Calculated properties

ordered In0.5Ga0.5Te, nanosheet / r2SCAN / valence band maximum below the vacuum level 5.6 eV
orthorhombic Al2As3Ga (#44), (100) surface, 12.1-Å-thick slab / PBE / valence band maximum below the vacuum level 5.2 eV
Pb3S2Se (P-3m1), (11-20) surface, 8.4 Å film / LDA / valence band maximum below the vacuum level 4.8 eV
Pb2ZrTiO6 (Amm2), (010) surface, 4.0 Å film / PBEsol / valence band maximum below the vacuum level 5.0 eV